With r2SCAN+rVV10, we obtain for the etch step (*Si)2SiBr2 + HBr(g) → (*Si)SiBr3 + *SiH (HBr breaking the Si-Si back bond; once the site has reacted with 1 HBr) on Si(100)-(2×1), with one Br on each dimer atom (1.18 nm² cell) (remark: includes the strain of a crowded layer) a silicon-bromine distance in the transition-state geometry, for the bond that forms of 3.34 Å, a silicon-hydrogen distance in the transition-state geometry, for the bond that forms of 1.72 Å, a r(Br-H) at the TS, bond broken of 1.97 Å, a Si-Si distance at the transition state, a bond that the reaction breaks of 2.86 Å and a minimum possible magnitude of the TS imaginary frequency of 472 cm⁻¹.
Calculations on the reaction H2* → 2 H* on Si-terminated tetragonal MoSi2(112) precovered with 3.2 CH per nm² (slab cell with a surface area of 1.24 nm²) with rev-vdW-DF2 (remark: this method missed its lab check on clean surfaces' barriers; the surface itself rearranges; it binds differently on the clean surface) yield a transition-state destabilisation relative to the clean surface, both energies referenced to the gas (positive = less stable) of -0.14 eV.
With ωB97M-V//PBE0-D3(BJ), we obtain for the gas-phase reaction Mo(NEt2)5 → MoH(NEt2)4 + EtN=CHMe (remark: not checked against measurements) a ΔH‡ (298 K), one step of 157.1 kJ mol⁻¹, an activation Gibbs energy ΔG‡ at 298 K and 1 bar for a single step of 155 kJ mol⁻¹, an activation Gibbs energy ΔG‡ at 500 K and 1 bar for a single step of 155 kJ mol⁻¹ and an activation Gibbs energy ΔG‡ at 700 K and 1 bar for a single step of 155 kJ mol⁻¹.
With ωB97M-V without VV10//ωB97X-D3(BJ), we obtain for gaseous AsCl2(NHMe) (name: dichloro(methylamino)arsine) (remark: not checked against measurements) a static electronic polarizability (αxx + αyy + αzz)/3 of 12.1 Å^3.